Formula; Space group; System; Theory; Remark; Result
orthorhombic Cu5RbS3; Pmma; elements: metals; r2SCAN+rVV10; another defect is cheaper; minimum anti-site pair energy 3.33 eV
Hf3Pd12Hg; P4/mmm; -; r²SCAN; -; "calculated density 13.14 g/cm³; energy above the convex hull of competing phases -2 meV per atom; cohesion energy 5.03 eV per atom; N(E_F) 0.20 per eV per atom"